Simulation summary

[HISS] monoclinic Cu3Ni2Y2 in C2/m, no. 12: calculated band gap = 0.00 eV
[r2SCAN] In3PdIr2Mg3, (10-10)-cut slab, with a thickness of about 13 Å, orientation given in the ordered crystal's own axes: work function = 4.16 eV
[r2SCAN] Ti4Co7Ge3Si3 in R3m, Ni substituting for Co (12-fold site), 1 in 14: density of states within about 0.4 eV of the Fermi level = 0.731 states/eV per atom
[r²SCAN+SOC] monoclinic Ga2In2La3 (010) in C2/m, no. 12, slab thickness = 10.4 Å: density of states within about 0.2 eV of the Fermi level = 0.846 states/eV per atom
[PBEsol] trigonal V2NbTa3C6 in P3m1, no. 156, Mn incorporated on the vanadium sublattice (site 2 of 2), site fraction 1/8 (remark: doubtful: the cells may differ in a second way, such as a distortion that only some of them made, so their differences needn't come from the stated change): density of states within about 0.4 eV of the Fermi level = 0.408 states/eV per atom
[r2SCAN] tetragonal Ti2ZrHfN4 in P4mm, no. 99, Pb incorporated on the Ti sublattice (site 2 of 2), site fraction 1/8: lattice constant a = 3.173 Å, lattice constant c = 8.948 Å, mean distance from the doped site to its 6 nearest neighbours = 2.411 Å, change in volume per atom = 4.225 %
[r2SCAN] tetragonal Cd4SSe2Te (100) in I-42m, no. 121, slab thickness = 12.2 Å (remark: doubtful: the cell's symmetry or starting geometry may have kept it from a lower structure): electron affinity = 4.22 eV
[r2SCAN] Mo2Ru3Co in Cm: lattice constant a = 4.711 Å, lattice constant b = 2.717 Å, lattice constant c = 12.95 Å, density = 11.10 g/cm³, mean distance to the nearest neighbour = 2.638 Å, mean distance from Co to its 12 nearest neighbours = 2.662 Å